Calculated properties

At the optB88-vdW level, YTaBr7Cl in P1 (-2.4% (100) biaxial strain) (remark: doubtful) shows a hole conductivity effective mass (directional harmonic mean) of 2.197 m_e.
According to revPBE, MgAl2TiO6 in R-3 has a hole conductivity effective mass (directional harmonic mean) of 0.949 m_e.
At the DFT (PBE) level, La4HfTi3O14 in R-3m shows a hole conductivity effective mass (directional harmonic mean) of 0.681 m_e.
At the optB88-vdW level, ZrSiC2 in P6_3mc (-2.25% [0001] uniaxial strain, lateral dimensions fixed) shows a hole conductivity effective mass (directional harmonic mean) of 0.689 m_e.
According to r2SCAN meta-GGA, BeLa2Sb2Te in P-6m2 (at 6 gigapascals) has a hole conductivity effective mass (directional harmonic mean) of 0.414 m_e.
According to r2SCAN meta-GGA, Cd5S4Se in Cm (+3% biaxial strain in the (010) plane) has a hole conductivity effective mass (directional harmonic mean) of 0.344 m_e, an energy difference ΔE with respect to the unstrained lattice of 12.14 meV/atom and a ⟨σ∥⟩ (tension positive) of 2.639 GPa.
According to PBE+D3(BJ), Mg2SnS3 in Immm has a hole conductivity effective mass (directional harmonic mean) of 0.231 m_e.
According to DFT (PBE), hafnium orthosilicate in F-43m (+2% (111) biaxial strain) (remark: doubtful) has a hole conductivity effective mass (directional harmonic mean) of 1.957 m_e.
At the DFT-LDA level, Cd2ZnS3 in I-4m2 shows a hole conductivity effective mass (directional harmonic mean) of 0.308 m_e.
At the WC level, cubic SrHfO3 in Pm-3m (at 2 GPa) (remark: doubtful) shows a hole conductivity effective mass (directional harmonic mean) of 1.279 m_e.
At the r2SCAN meta-GGA level, Y2AlGaO6 in R3 (remark: doubtful) shows a hole conductivity effective mass (directional harmonic mean) of 1.838 m_e.
According to DFT (PBEsol), Al5InSb4As2 in Cm has a hole conductivity effective mass (directional harmonic mean) of 0.176 m_e.
At the r2SCAN meta-GGA level, Na3ScF2Br4 in I4/mmm shows a hole conductivity effective mass (directional harmonic mean) of 2.649 m_e.
According to DFT (PBEsol), In2BAlN4 in I-4 (-2% biaxial strain in the (001) plane) (remark: doubtful) has a hole conductivity effective mass (directional harmonic mean) of 1.188 m_e.
At the DFT (PBEsol) level, CaCdS2O8 in Amm2 (+2.4% [100] uniaxial strain, lateral dimensions fixed) (remark: doubtful) shows a hole conductivity effective mass (directional harmonic mean) of 3.443 m_e.
At the DFT-LDA level, GeSn5N8 in F-43m (remark: doubtful) shows a hole conductivity effective mass (directional harmonic mean) of 0.762 m_e.
According to DFT (PBE), ordered Cd0.2Mg0.8S0.2Se0.8 in Imm2 has a hole conductivity effective mass (directional harmonic mean) of 0.491 m_e.
According to vdW-DF-C09, Ga3AlN4 in Pm (-1.2% uniaxial strain along [010]) has a hole conductivity effective mass (directional harmonic mean) of 0.516 m_e.
According to DFT (PBEsol), PbCl2 in P42/mnm has a hole conductivity effective mass (directional harmonic mean) of 1.205 m_e.
At the DFT (PBEsol) level, ordered Mg0.5Hg0.5Se in Pm (-0.5% (001) biaxial strain) shows a hole conductivity effective mass (directional harmonic mean) of 0.197 m_e, an energy difference ΔE with respect to the unstrained lattice of 0.329 meV/atom and a ⟨σ∥⟩ (tension positive) of -0.366 GPa.
At the DFT-LDA level, ordered In0.5Ga0.25Sc0.25N in Pm shows a hole conductivity effective mass (directional harmonic mean) of 0.388 m_e.
According to GLLB-SC, Ge2SbScTe5 in P3m1 (ε_[1-100] = +1%, uniaxial) has a hole conductivity effective mass (directional harmonic mean) of 0.129 m_e.
At the DFT (PBE) level, HfSiC2 in P6_3mc (-0.8% (0001) biaxial strain) (remark: doubtful) shows a hole conductivity effective mass (directional harmonic mean) of 1.095 m_e.
According to DFT (PBE), Mg2YNbO6 in Cc (remark: doubtful) has a hole conductivity effective mass (directional harmonic mean) of 4.085 m_e.